Simulation summary

1. Hf3C2O (P-3m1): r2SCAN-L E_form -1.7 eV per atom
2. LaInO3 (P63/mmc), -1.2% biaxial strain in the (0001) plane: PET-OMat-S (machine-learned potential) strain-induced change in total energy 2.517 meV per atom, average in-plane stress (σ_xx + σ_yy)/2 (tensile > 0) -2.162 GPa
3. Bi4Se4IBr3 (Cm): r2SCAN+D3(BJ) mean nearest-neighbour (NN) distance of iodine for a coordination number of 3 3.241 Å, mean nearest-neighbour (NN) distance of bromine for a coordination number of 3 3.093 Å
4. SrSbPO6 (P312): SevenNet-0 (machine-learned potential) (remark: without LO-TO splitting) highest-frequency Γ mode without LO–TO splitting 742 1/cm
5. NbPt3 (P63/mmc): PBEsol bulk modulus B_0 282 GPa
6. Zr2SSeTe2 (P3m1): rVV10 V/N 28 Å^3/atom
7. Ru2CuPtO8 (Immm), biaxial ε_∥ = -0.5%, (100) plane: r2SCAN wavenumber of the lowest-lying optical phonon at the Brillouin zone centre (negative if imaginary) 55.21 1/cm
8. Y3Ru2Ni (P4/mmm), ε_biax = +2% in the (110) plane, all other strains zero: TASK average DOS within approximately ±0.2 eV of the Fermi level 0.414 states/eV per atom